r²SCAN+SOC gives a neutral Mg-on-Hf antisite in MgHf2Pd9 [P4/mmm] (24-atom cell, from the pure elements) (remark: doubtful: it includes the strain energy of another functional's geometry) a defect formation energy of 1.89 eV.

HSE06 gives orthorhombic YCo2In(001) surface [Pmma] (film 7.1 angstroms in thickness) a calculated E_gap of 0.00 eV.

r²SCAN predicts that Cd substituting for Li in Li2EuGeS4 [I-42m] (1 in 8) (remark: doubtful) has a total magnetization of the cell of 27.96 μ_B and a largest local spin magnetic moment μ_spin of 6.911 μ_B.

PBEsol predicts that monoclinic Sr5N2S2 [C2/m] has an average volume per atom of 24.5 Å3/atom.

PET-OMat-S (machine-learned potential) gives Co3NiSe2S6 [C2/m] (remark: doubtful: it includes the strain energy of another functional's geometry) a ΔEf of -0.29 eV atom⁻¹.

r²SCAN gives AgCu3Al12 [Fmmm] a density of states within about 0.4 eV of the Fermi energy of 0.274 states/eV per atom.

MS-B86bl predicts that the (100) surface of PbBiO2F [P21/m] (12.3 Å film) has a conduction band minimum below the vacuum level of 2.29 eV.

r²SCAN gives tetragonal MgMnAu2(110) surface [P4/mmm] (film 11.3 angstroms in thickness) a density of states within about 0.2 eV of the Fermi energy of 0.371 states/eV per atom, a spin polarization near EF of -19.18 % and a largest local spin magnetic moment μ_spin of 4.323 μ_B.

r²SCAN predicts that HfPtPdCu [I-4m2] has an average volume per atom of 15.4 Å3/atom.

When AlP (F-43m) is measured, the bulk modulus is 95 GPa. B3LYP+SOC predicts that zinc-blende AlP [F-43m] has a B0 of 84 GPa.

optB88-vdW gives a S-for-Te substitution (STe) in 1T-HfTe2 (1 in every 18 substituted) a density of states within about 0.4 eV of the Fermi energy of 0.237 states/eV per atom.

HSEsol predicts that tetragonal Ca6ZnAl(100) surface [I4/mmm] (film 13.2 angstroms in thickness) has a calculated E_gap of 0.00 eV.

HSEsol gives the (11-20) surface of Ag3Cu [P-6m2] (5.6 Å film) a work function φ of 4.16 eV.

PBEsol gives Ag substituting for Hg in MgHgSe2 [P21/m] (1 in 8) a substitutional energy of 0.72 eV.

HSE06 predicts that neutral interstitial O (O_i) in monoclinic In3GaAl4Sb8 [Pm] (periodic cell with 32 atoms) has a calculated largest gap near EF of 0.998 eV and a calculated HOMO-LUMO energy gap ΔEHL of 0.998 eV.

TM gives the (100) surface of CrRu2 [Pnma] (10.3 Å film) (remark: doubtful: it includes the strain energy of another functional's geometry) a surface formation energy of 3.60 J m⁻².

SCAN gives tetragonal Rh2Ni2AsP [P4mm] a density of states within about 0.4 eV of the Fermi energy of 0.206 states/eV per atom.

HSE03 gives tetragonal La8Ge5As [I-4] a density of states within about 0.4 eV of the Fermi energy of 0.566 states/eV per atom.

r²SCAN predicts that a Pt-for-Rh substitution (PtRh) in tetragonal Y2IrRh [P4/mmm] (1 in every 8 substituted) has a unit cell dimension a of 4.871 angstrom, a lattice parameter c of 3.371 angstrom, a mean dopant-site bond length (CN = 8) of 2.975 angstrom and a volume change per atom of 0.331 %.

PBEsol gives rhombohedral K4BeP2(11-20) surface [R-3m] (film 5.5 angstroms in thickness) a conduction band minimum below the vacuum level of 1.29 eV.

N12 predicts that hexagonal MgB2 has a density of states within about 0.4 eV of the Fermi energy of 0.222 states/eV per atom.

HSE06 gives VSn2PtS7Te [Cm] a magnetization M of 0.15 μB/atom.

PBEsol gives an Au-for-Ni substitution (AuNi) in cubic Ni4AgIn [F-43m] (1 in every 16 substituted) (remark: not the ground state; doubtful) a unit cell dimension a of 6.822 angstrom, a mean dopant-site bond length (CN = 6) of 2.504 angstrom and a volume change per atom of 2.941 %.

r²SCAN+rVV10 gives tetragonal Ti3WCo2(110) surface [P4/mmm] (film 8.6 angstroms in thickness) a work function φ of 4.45 eV.

r²SCAN gives a neutral N vacancy (site 2 of 3) in Ta2Nb3C2N3 [P3m1] (40-atom cell) an average outward breathing displacement of the defect's nearest neighbours of 0.028 angstrom and a largest host-atom relaxation distance of 0.029 angstrom.

HISS gives a Ge-for-In substitution (GeIn) (next to 2 Ir) in orthorhombic BaIrIn4 [Pmma] (1 in every 16 substituted) a density of states within about 0.4 eV of the Fermi energy of 0.224 states/eV per atom.

PBEsol predicts that a Mn-for-Pd substitution (Mn_Pd) in A15 V3Pd [Pm-3n] (1 in every 8 substituted) has a density of states within about 0.4 eV of the Fermi energy of 1.214 states/eV per atom.

HSE06 predicts that the (100) surface of Al3PAs2 [C2] (17.8 Å film) has a calculated E_gap of 1.63 eV.

BEEF-vdW gives the (110) surface of Mg2YAu [Cmcm] (12.1 Å film) (remark: doubtful: it includes the strain energy of another functional's geometry) a surface formation energy of 1.10 J m⁻².

r²SCAN predicts that a Ni-for-Ag substitution (NiAg) in trigonal Ca2Ag6Zn [P-3m1] (1 in every 18 substituted) has a unit cell dimension a of 5.786 angstrom, a lattice parameter c of 6.180 angstrom, a mean dopant-site bond length (CN = 10) of 2.815 angstrom and a volume change per atom of -1.838 %.

AM05 gives rhombohedral BaSrMgPd(11-20) surface [R3m] (film 6.9 angstroms in thickness) a calculated E_gap of 0.00 eV.

HSE06 gives a neutral I self-interstitial (I_i) in trigonal SrFeO6I [P312] (periodic cell with 27 atoms) (remark: not the ground state) a calculated largest gap near EF of 1.390 eV, a calculated HOMO-LUMO energy gap ΔEHL of 0.335 eV, a total magnetization of the cell of 14 μ_B and a largest local spin magnetic moment μ_spin of 4.124 μ_B.